Relaxed structures from a DFT study of Si on B's site at the perfect screw dislocation in BN (F-43m)

They can include metastable forms and reference structures, such as a clean host or a free molecule. Learned potentials proposed many of the starting structures, and made any amorphous part.

The defect in the dipole's cell (B287N288Si, charge +1), relaxed in r2SCAN:
576
Lattice="13.5706 -12.5353 1.2763 13.1723 12.5353 -1.2763 0 0 10.2107" pbc="T T T"
N 7.884 5.991 -0.607
B 9.375 6.494 -0.482
N 9.375 8.046 -0.462
N 10.878 3.885 -0.355
N 16.782 6.03 -0.355
B 18.261 6.558 -0.43
N 15.315 3.931 -0.272
B 12.352 4.417 -0.312
B 16.78 4.472 -0.326
N 12.346 5.981 -0.337
B 13.819 6.518 -0.311
N 13.813 8.083 -0.286
B 10.856 8.563 -0.345
B 15.284 8.621 -0.279
N 10.853 10.126 -0.261
N 13.873 1.823 -0.155
B 15.324 2.368 -0.19
N 15.266 10.188 -0.2
B 12.315 10.67 -0.176
N 12.475 -0.291 0.031
B 9.507 0.193 0.01
B 25.133 0.215 -0.017
B 2.748 0.285 0.022
B 13.912 0.254 -0.017
B 16.916 -1.81 0.19
N 8.153 -0.386 0.247
B 7.05 0.387 0.244
N 2.71 1.852 0.168
N 11.048 -2.401 0.253
B 4.162 2.398 0.251
N 4.161 3.952 0.34
N 9.575 -4.484 0.456
B 19.934 -3.92 0.506
N 19.924 -2.361 0.456
B 8.085 -1.859 0.482
N 7.131 1.864 0.505
B 21.981 2.389 0.502
N 21.999 3.915 0.515
B 5.64 4.474 0.458
B 7.131 6.529 0.602
B 6.574 -3.897 0.768
N 6.572 -2.335 0.816
B 21.407 -1.913 0.75
N 20.48 1.869 0.78
B 8.65 2.329 0.792
N 8.641 3.892 0.762
B 19.001 4.483 0.823
N 10.121 5.969 0.841
N 19.009 6.03 0.799
N 5.087 -4.418 0.867
N 21.387 -0.435 0.935
N 17.527 3.954 0.939
B 10.128 4.408 0.863
B 11.602 6.494 0.918
B 16.037 6.545 0.943
N 11.599 8.055 0.944
B 20.325 0.394 1.015
B 17.52 2.402 1.028
N 13.101 3.904 0.998
B 14.568 4.444 0.993
N 14.564 6.007 0.966
N 16.032 8.108 0.965
B 13.07 8.593 1.001
B 3.555 -1.807 1.083
N 11.66 1.797 1.079
N 16.075 1.852 1.11
B 13.117 2.338 1.079
N 13.057 10.16 1.081
B 14.516 10.704 1.119
N 25.857 -0.292 1.24
Si 22.861 0.223 1.236
N 10.291 -0.321 1.343
N 14.668 -0.263 1.301
N 3.5 -0.234 1.253
N 19.024 -0.207 1.307
B 11.716 0.223 1.266
B 0.56 0.255 1.29
B 4.926 0.323 1.332
B 16.104 0.285 1.254
B 14.706 -1.831 1.432
N 11.855 -10.741 1.477
B 13.328 -10.192 1.475
B 13.267 -3.936 1.55
N 13.253 -2.374 1.47
N 17.683 -2.331 1.549
B 10.299 -1.879 1.527
N 4.908 1.879 1.525
N 13.302 -8.629 1.556
B 14.775 -8.089 1.56
N 14.765 -6.527 1.587
B 11.802 -6.03 1.633
B 16.239 -5.992 1.611
N 11.797 -4.475 1.605
N 16.231 -4.429 1.588
B 17.704 -3.903 1.629
B 19.142 -1.807 1.58
B 10.329 -8.111 1.688
N 10.32 -6.561 1.71
N 8.837 -2.419 1.703
N 22.771 1.891 1.652
B 6.368 2.409 1.708
N 19.213 -6.51 1.756
B 8.829 -3.948 1.776
N 6.389 3.945 1.782
N 20.702 -4.447 1.868
B 21.242 4.459 1.893
N 7.885 5.993 1.945
B 7.325 -5.993 1.954
N 7.329 -4.442 1.96
B 22.2 -3.96 2.046
B 7.886 4.436 1.951
N 22.209 -2.414 2.109
B 19.719 2.423 2.137
N 19.753 3.952 2.054
B 9.375 6.496 2.07
B 18.261 6.559 2.124
N 9.376 8.05 2.09
B 4.336 -3.896 2.201
B 5.789 -1.794 2.25
N 9.428 1.777 2.227
N 10.878 3.885 2.198
B 12.352 4.417 2.241
B 16.781 4.473 2.228
N 12.346 5.981 2.216
N 16.782 6.03 2.198
B 13.82 6.518 2.242
B 10.857 8.564 2.212
N 4.318 -2.326 2.281
B 23.691 -1.92 2.307
N 18.27 1.883 2.312
B 10.895 2.315 2.28
N 15.315 3.931 2.281
N 13.814 8.083 2.267
B 15.285 8.621 2.274
N 10.856 10.121 2.299
N 13.873 1.823 2.398
B 15.324 2.368 2.364
N 15.267 10.189 2.353
B 12.316 10.673 2.382
N 1.305 -0.261 2.528
N 5.698 -0.206 2.533
B 13.913 0.254 2.537
B 18.271 0.328 2.507
N 12.475 -0.291 2.584
N 23.731 -0.34 2.557
N 16.86 -0.234 2.582
B 9.507 0.193 2.563
B 25.14 0.23 2.582
B 2.748 0.285 2.575
N 14.077 -10.71 2.709
B 15.535 -10.166 2.744
B 12.502 -1.857 2.723
B 16.917 -1.809 2.748
N 2.71 1.853 2.721
B 11.12 -10.172 2.843
N 15.519 -8.603 2.826
N 14.014 -4.45 2.838
B 15.482 -3.913 2.831
N 11.048 -2.401 2.806
N 15.463 -2.347 2.753
N 8.153 -0.386 2.799
B 7.05 0.387 2.796
B 4.163 2.399 2.804
N 11.084 -8.632 2.91
B 12.562 -8.102 2.865
B 16.989 -8.065 2.881
N 12.549 -6.546 2.889
N 16.985 -6.506 2.91
B 14.023 -6.01 2.864
B 11.052 -3.954 2.893
N 4.162 3.953 2.893
B 9.573 -6.028 3.035
B 18.465 -5.982 2.984
N 9.575 -4.484 3.009
N 18.461 -4.419 2.963
N 19.945 -2.331 3.009
B 8.085 -1.858 3.035
B 5.64 4.475 3.01
B 19.947 -3.903 3.061
N 7.131 1.864 3.058
B 21.997 2.381 3.086
N 22.002 3.918 3.086
N 8.079 -6.533 3.164
B 7.132 6.533 3.153
B 6.574 -3.897 3.321
B 21.457 -1.856 3.33
N 20.496 1.878 3.336
B 8.65 2.33 3.344
N 8.641 3.893 3.315
N 5.087 -4.418 3.419
N 6.572 -2.335 3.369
B 10.128 4.409 3.416
B 19 4.484 3.38
N 10.121 5.97 3.393
N 19.009 6.032 3.353
N 21.538 -0.366 3.537
N 17.527 3.956 3.494
B 14.568 4.444 3.546
N 14.564 6.007 3.518
B 11.602 6.494 3.471
B 16.037 6.545 3.496
N 11.599 8.054 3.498
N 16.032 8.108 3.518
B 3.555 -1.807 3.636
B 20.418 0.399 3.592
N 11.66 1.797 3.632
B 13.117 2.338 3.632
B 17.521 2.403 3.584
N 13.101 3.904 3.55
B 13.07 8.593 3.554
N 13.057 10.16 3.634
N 16.075 1.853 3.664
B 14.516 10.704 3.672
N 25.869 -0.288 3.806
N 3.5 -0.234 3.806
B 11.716 0.224 3.819
B 16.104 0.285 3.809
N 10.291 -0.32 3.896
N 14.668 -0.262 3.855
N 19.074 -0.2 3.855
B 22.88 0.213 3.861
B 0.562 0.257 3.85
B 4.925 0.323 3.885
N 11.867 -10.73 4.031
B 13.332 -10.187 4.03
N 13.253 -2.373 4.023
B 14.707 -1.83 3.986
N 13.305 -8.625 4.109
B 14.776 -8.086 4.114
N 14.767 -6.525 4.14
N 16.234 -4.426 4.14
B 13.267 -3.935 4.103
N 17.691 -2.324 4.1
B 10.299 -1.879 4.08
B 19.159 -1.795 4.133
N 4.908 1.879 4.077
B 11.803 -6.028 4.188
B 16.241 -5.99 4.164
N 11.798 -4.474 4.159
B 17.709 -3.897 4.181
N 22.798 1.789 4.167
B 10.327 -8.106 4.253
N 10.321 -6.558 4.265
N 19.214 -6.508 4.308
B 8.829 -3.948 4.329
N 8.837 -2.419 4.256
B 6.368 2.41 4.26
N 6.389 3.946 4.334
N 20.703 -4.443 4.419
B 21.247 4.458 4.446
B 7.325 -5.991 4.51
N 7.329 -4.441 4.514
B 7.885 4.437 4.503
N 7.884 5.994 4.497
B 22.199 -3.952 4.598
N 19.754 3.953 4.608
B 9.375 6.497 4.622
N 9.375 8.05 4.641
N 22.207 -2.412 4.663
B 19.726 2.422 4.688
B 18.261 6.559 4.677
B 4.336 -3.896 4.754
N 4.318 -2.326 4.834
B 5.789 -1.793 4.803
N 9.428 1.777 4.779
B 10.895 2.315 4.832
N 10.878 3.885 4.75
N 15.315 3.932 4.834
B 12.352 4.417 4.794
B 16.78 4.473 4.781
N 12.346 5.981 4.768
N 16.782 6.03 4.751
B 13.819 6.518 4.794
N 13.814 8.083 4.819
B 10.853 8.571 4.759
B 15.285 8.621 4.827
N 10.85 10.132 4.843
B 23.672 -1.884 4.851
N 18.274 1.883 4.862
B 15.324 2.368 4.917
N 15.267 10.188 4.906
B 12.309 10.676 4.931
N 23.666 -0.316 5.046
N 13.873 1.823 4.951
N 1.308 -0.261 5.083
N 12.475 -0.291 5.137
N 5.698 -0.206 5.086
N 16.868 -0.233 5.13
B 9.507 0.193 5.115
B 25.099 0.23 5.12
B 2.748 0.285 5.13
B 13.913 0.254 5.09
B 18.289 0.327 5.053
N 14.079 -10.709 5.263
B 15.535 -10.165 5.297
N 15.465 -2.346 5.304
B 12.502 -1.856 5.276
B 16.921 -1.807 5.298
B 7.05 0.387 5.349
N 2.71 1.853 5.274
B 11.098 -10.206 5.391
N 15.519 -8.602 5.379
B 12.557 -8.108 5.419
B 16.989 -8.064 5.434
N 12.547 -6.549 5.442
B 14.022 -6.012 5.416
N 14.014 -4.45 5.39
B 11.052 -3.954 5.446
B 15.483 -3.913 5.383
N 11.048 -2.4 5.359
N 8.153 -0.386 5.352
B 4.162 2.399 5.357
N 4.162 3.953 5.446
N 11.077 -8.643 5.463
N 16.986 -6.506 5.462
B 18.465 -5.982 5.537
N 18.461 -4.419 5.515
B 9.573 -6.027 5.59
N 9.575 -4.483 5.563
B 19.946 -3.902 5.612
N 19.944 -2.334 5.561
B 8.085 -1.858 5.588
N 7.131 1.864 5.611
B 22.011 2.345 5.611
N 22.007 3.901 5.629
B 5.64 4.475 5.563
N 8.079 -6.532 5.719
B 7.131 6.531 5.705
B 6.574 -3.896 5.874
N 6.572 -2.335 5.922
B 21.451 -1.858 5.883
N 20.497 1.871 5.885
B 8.65 2.33 5.897
N 8.64 3.892 5.867
B 19.002 4.483 5.931
N 10.121 5.969 5.945
N 19.009 6.031 5.906
N 5.087 -4.418 5.973
N 17.527 3.955 6.045
B 10.128 4.408 5.968
B 11.601 6.494 6.021
B 16.036 6.545 6.048
N 11.598 8.054 6.047
N 21.521 -0.381 6.109
B 20.415 0.391 6.137
B 17.523 2.402 6.134
N 13.101 3.904 6.103
B 14.567 4.444 6.099
N 14.563 6.008 6.071
N 16.031 8.108 6.071
B 13.069 8.593 6.104
B 3.555 -1.807 6.188
N 11.66 1.797 6.184
N 16.076 1.852 6.216
B 13.116 2.338 6.185
N 13.056 10.16 6.184
B 14.515 10.704 6.223
N 25.852 -0.289 6.349
N 10.291 -0.32 6.449
N 14.67 -0.262 6.406
N 3.501 -0.234 6.359
N 19.068 -0.204 6.406
B 11.716 0.224 6.371
B 22.878 0.196 6.359
B 0.553 0.256 6.397
B 4.926 0.323 6.438
B 16.108 0.285 6.359
B 14.707 -1.83 6.537
N 11.862 -10.734 6.583
B 13.324 -10.191 6.582
N 13.253 -2.374 6.575
B 10.299 -1.879 6.632
N 4.908 1.879 6.63
N 13.303 -8.627 6.662
B 14.774 -8.088 6.666
N 14.766 -6.526 6.693
B 11.801 -6.031 6.74
B 16.24 -5.99 6.716
N 11.797 -4.475 6.711
N 16.233 -4.427 6.693
B 13.267 -3.936 6.655
B 17.708 -3.898 6.733
N 17.69 -2.326 6.653
B 19.155 -1.795 6.681
N 22.797 1.781 6.714
B 10.326 -8.116 6.801
N 10.32 -6.561 6.817
N 8.837 -2.419 6.809
B 6.368 2.409 6.813
N 19.213 -6.509 6.861
B 8.829 -3.948 6.882
N 6.389 3.944 6.887
N 20.702 -4.446 6.972
B 21.25 4.446 6.991
N 7.884 5.991 7.05
B 7.326 -5.993 7.062
N 7.329 -4.441 7.067
B 22.198 -3.957 7.149
B 7.885 4.436 7.055
N 22.207 -2.421 7.214
B 19.73 2.416 7.232
N 19.755 3.949 7.158
B 9.374 6.494 7.174
B 18.26 6.559 7.229
N 9.375 8.044 7.193
B 4.336 -3.895 7.307
N 9.428 1.777 7.332
N 10.878 3.885 7.303
B 12.352 4.418 7.346
B 16.78 4.473 7.332
N 12.346 5.981 7.321
N 16.781 6.03 7.303
B 13.819 6.518 7.347
B 10.855 8.563 7.307
N 4.318 -2.326 7.387
B 23.671 -1.891 7.39
B 5.789 -1.793 7.355
N 18.274 1.881 7.413
B 10.894 2.315 7.385
N 15.314 3.931 7.386
N 13.813 8.083 7.371
B 15.284 8.621 7.379
N 10.852 10.119 7.389
N 13.872 1.823 7.503
B 15.323 2.368 7.468
N 15.266 10.188 7.458
B 12.313 10.669 7.479
N 1.306 -0.262 7.632
N 23.667 -0.323 7.569
N 5.698 -0.206 7.638
B 13.913 0.254 7.641
B 18.287 0.327 7.601
N 12.475 -0.291 7.689
N 16.868 -0.234 7.683
B 9.507 0.193 7.668
B 25.099 0.225 7.658
B 2.748 0.285 7.68
N 14.076 -10.71 7.815
B 15.533 -10.166 7.849
B 12.502 -1.857 7.828
B 16.919 -1.808 7.849
N 2.709 1.852 7.826
B 11.094 -10.213 7.935
N 15.518 -8.603 7.932
N 14.013 -4.451 7.943
B 15.482 -3.914 7.935
N 11.048 -2.401 7.912
N 15.464 -2.347 7.857
N 8.153 -0.386 7.905
B 7.05 0.387 7.902
B 4.162 2.398 7.909
N 11.076 -8.647 8.016
B 12.554 -8.111 7.971
B 16.988 -8.066 7.986
N 12.546 -6.551 7.994
N 16.984 -6.507 8.015
B 14.021 -6.013 7.969
B 11.052 -3.955 7.999
N 4.161 3.952 7.998
B 9.573 -6.03 8.14
B 18.464 -5.984 8.089
N 9.574 -4.485 8.115
N 18.459 -4.421 8.068
N 19.942 -2.338 8.114
B 8.085 -1.858 8.141
B 5.639 4.473 8.115
B 19.944 -3.907 8.163
N 7.131 1.864 8.163
B 22.012 2.336 8.153
N 22.008 3.895 8.179
N 8.08 -6.538 8.268
B 7.129 6.527 8.258
B 6.574 -3.896 8.426
B 21.447 -1.867 8.424
N 20.497 1.865 8.436
B 8.65 2.33 8.45
N 8.64 3.892 8.42
N 5.086 -4.418 8.525
N 6.572 -2.335 8.475
B 10.128 4.408 8.521
B 19.001 4.482 8.479
N 10.121 5.969 8.499
N 19.009 6.03 8.457
N 21.525 -0.388 8.649
N 17.526 3.955 8.596
N 14.563 6.007 8.624
B 11.601 6.494 8.575
B 16.036 6.545 8.601
N 11.598 8.055 8.601
N 16.031 8.108 8.623
B 3.554 -1.807 8.741
B 20.417 0.385 8.68
N 11.66 1.797 8.737
B 13.116 2.338 8.737
B 17.52 2.402 8.683
N 13.101 3.904 8.656
B 14.568 4.444 8.651
B 13.069 8.592 8.658
N 13.056 10.159 8.737
N 16.074 1.852 8.767
B 14.516 10.703 8.776
N 25.863 -0.292 8.892
N 3.5 -0.234 8.911
B 11.716 0.223 8.924
B 22.882 0.175 8.851
B 0.56 0.255 8.944
B 16.103 0.284 8.909
N 10.291 -0.321 9.001
N 14.668 -0.263 8.957
N 19.07 -0.208 8.963
B 4.925 0.323 8.99
N 11.86 -10.738 9.134
B 13.323 -10.193 9.132
N 13.253 -2.374 9.128
B 14.706 -1.831 9.089
N 13.301 -8.629 9.214
B 14.773 -8.089 9.218
N 14.765 -6.528 9.245
N 16.231 -4.429 9.245
B 13.266 -3.937 9.208
N 17.687 -2.329 9.205
B 10.299 -1.879 9.185
B 19.149 -1.803 9.232
N 4.908 1.879 9.183
B 10.326 -8.119 9.349
B 11.801 -6.032 9.292
B 16.239 -5.992 9.269
N 11.797 -4.476 9.264
B 17.705 -3.902 9.285
N 22.8 1.769 9.266
N 10.319 -6.563 9.369
N 19.211 -6.512 9.413
B 8.829 -3.949 9.434
N 8.837 -2.419 9.361
B 6.368 2.409 9.366
N 6.389 3.944 9.44
N 20.699 -4.452 9.525
B 21.245 4.455 9.535
B 7.326 -5.993 9.611
N 7.329 -4.442 9.618
B 7.885 4.435 9.609
B 22.195 -3.968 9.699
N 19.752 3.95 9.708
N 22.201 -2.433 9.764
B 19.72 2.419 9.777
B 4.336 -3.896 9.859
N 4.318 -2.326 9.939
B 23.679 -1.928 9.928
B 5.789 -1.794 9.908
N 9.428 1.777 9.885
B 10.895 2.314 9.937
N 18.268 1.881 9.963
N 23.703 -0.368 10.056
B 18.27 0.327 10.147
N 1.305 -0.262 10.184
N 5.698 -0.206 10.191
N 16.858 -0.236 10.231
N 14.075 -10.711 10.367
B 15.533 -10.167 10.402
N 15.463 -2.348 10.409
B 12.502 -1.857 10.381
B 11.097 -10.215 10.483
N 15.517 -8.604 10.484
B 12.555 -8.112 10.522
B 16.987 -8.067 10.538
N 12.545 -6.551 10.547
B 14.021 -6.014 10.521
N 14.013 -4.452 10.495
B 15.481 -3.915 10.488
N 11.075 -8.649 10.568
N 16.983 -6.509 10.567
B 18.461 -5.987 10.642
N 18.454 -4.428 10.621
B 11.052 -3.955 10.551
B 9.573 -6.029 10.69
N 8.079 -6.535 10.818
